Simulation summary

We ran r²SCAN on a missing oxygen atom near the interface of o-HfO2(100) on a-Al2O3 (4.6 Å into orthorhombic HfO2 from interface 2, site bonded to 3 Hf) (remark: one site in one model; the same calculation in HSE06 missed its lab check) and found that its transition level above valence band of orthorhombic HfO2 (+2/+1) is 2.82 eV, its transition level above valence band of orthorhombic HfO2 (+1/0) is 3.36 eV and its transition level above valence band of orthorhombic HfO2 (0/-2) is 4.47 eV.